At the harmonic transition-state theory on rev-vdW-DF2 level, the reaction Ru(EtCp)2* + O* → Ru(cyclo[C(CH2CH3)CCHCHCH])(EtCp)* + OH* on Ru(10-15) (remark: this method missed its lab check on barriers) shows a common logarithm of the rate constant of the forward reaction in s⁻¹ per site, at 200 °C and unit coverages of -1.0, a common logarithm of the rate constant of the forward reaction in s⁻¹ per site, at 300 °C and unit coverages of 1.2, a common logarithm of the rate constant of the forward reaction in s⁻¹ per site, at 400 °C and unit coverages of 2.8 and a 300 °C reverse rate constant per site at unit coverages, log10(k/s⁻¹) of -15.0.
According to harmonic transition-state theory on optB88-vdW//rev-vdW-DF2, transfer of the cyclo-CH2CHCHCHCHCH ligand from the Rh adatom of Rh(cyclo-CH2CHCHCHCHCH)* to the Rh(211) surface (remark: the same calculation in rev-vdW-DF2 missed its lab check on barriers) has a lg(k_fwd/s⁻¹) at 200 °C of 6.7, a lg(k_fwd/s⁻¹) at 300 °C of 7.8, a lg(k_fwd/s⁻¹) at 400 °C of 8.5 and a 300 °C reverse rate constant per site at unit coverages, log10(k/s⁻¹) of 8.2.